First-principles data

CdHgSSe (Pmn21), (100) surface, 10.6 Å film by HISS (remark: doubtful: it includes the strain energy of another functional's geometry) -> surface energy 0.3 J/m2
W5Mo (C2/m), (110) surface, 9.0 Å film by PBEsol -> surface energy 4.0 J/m2
Np2Rh2In (100) (No. 127), 7.5 Å thick by LDA (remark: doubtful: it includes the strain energy of another functional's geometry) -> surface energy 1.8 J/m2
YInO3 (Pnma), (001) surface, 10.9 Å film by LDA (remark: doubtful: it includes the strain energy of another functional's geometry) -> surface energy 1.6 J/m2
InGa3AsSb3 (010) (No. 8), 13.8 Å thick by HSE06 (remark: doubtful: it includes the strain energy of another functional's geometry) -> surface energy 0.3 J/m2
Sr2Sn3O8 (110) (No. 12), 5.6 Å thick by PBEsol -> surface energy 1.0 J/m2
SrMg2As2 (P-3m1), (10-11) surface, 6.8 Å film by BEEF-vdW -> surface energy 0.5 J/m2
MnB4 (010) (No. 58), 8.0 Å thick by LDA (remark: doubtful: it includes the strain energy of another functional's geometry) -> surface energy 4.5 J/m2
Sr2Sb2Te (I4/mmm), (101) surface, 12.5 Å film by r2SCAN+SOC -> surface energy 0.4 J/m2
AuInBi (11-20) (No. 186), 9.0 Å thick by LDA (remark: doubtful: it includes the strain energy of another functional's geometry) -> surface energy 0.5 J/m2
Ta3V2C5 (100) (No. 12), 13.3 Å thick by PET-OMAD-S (machine-learned potential) -> surface energy 3.5 J/m2
Al3PAs2 (P63mc), (10-10) surface, 3.4 Å film by PBEsol -> surface energy 0.6 J/m2
CaZrIr2 (P4/mmm), (110) surface, 6.8 Å film by HSE06 (remark: doubtful: it includes the strain energy of another functional's geometry) -> surface energy 1.7 J/m2
La3NiSn (10-10) (No. 194), 6.4 Å thick by r²SCAN -> surface energy 0.6 J/m2
MgLa2Y (100) (No. 12), 13.1 Å thick by r2SCAN+SOC (remark: doubtful: it includes the strain energy of another functional's geometry) -> surface energy 0.8 J/m2
ZrAgZn2 (110) (No. 225), 11.3 Å thick by rev-vdW-DF2 (remark: doubtful: it includes the strain energy of another functional's geometry) -> surface energy 1.5 J/m2